r2SCAN meta-GGA gives CaP5 (space group P2_1/m) a resistivity × MFP, worst axis of 158 ×10⁻¹⁶ Ω m².
r2SCAN+rVV10 predicts that CaYbAsBr (space group R3m) has a resistivity × MFP, worst axis of 273 ×10⁻¹⁶ Ω m².
r2SCAN meta-GGA predicts that Y4RuGe8 (space group Pmm2) has a resistivity × MFP, worst axis of 72.4 ×10⁻¹⁶ Ω m².
r2SCAN meta-GGA gives Sr2AgAl7 (space group P4mm) a resistivity × MFP, worst axis of 150 ×10⁻¹⁶ Ω m².
r2SCAN meta-GGA gives Ba3Zn4Sn4 (space group Immm) a resistivity × MFP, worst axis of 179 ×10⁻¹⁶ Ω m².
r2SCAN meta-GGA gives Zr10Ge6C (space group P-31m) a resistivity × MFP, worst axis of 41.4 ×10⁻¹⁶ Ω m².
r2SCAN meta-GGA gives RhIr2Pt (space group R3m) a resistivity × MFP, worst axis of 6.24 ×10⁻¹⁶ Ω m².
r2SCAN+rVV10 gives AuPbSb (space group P63mc) a resistivity × MFP, worst axis of 34.8 ×10⁻¹⁶ Ω m².
r2SCAN meta-GGA gives Ti2Ir3In (space group P4/mmm) a resistivity × MFP, worst axis of 15.1 ×10⁻¹⁶ Ω m².
r2SCAN+rVV10 gives Y5Ni2Te2 (space group Cmcm) a resistivity × MFP, worst axis of 55.8 ×10⁻¹⁶ Ω m².
r2SCAN meta-GGA gives ScZr4Pd5 (space group P4/mmm) a resistivity × MFP, worst axis of 13.4 ×10⁻¹⁶ Ω m².
r2SCAN meta-GGA predicts that Sc3ZrCu4 (space group P4/mmm) has a resistivity × MFP, worst axis of 16.0 ×10⁻¹⁶ Ω m² and a degree of transport spin polarisation of -27 %.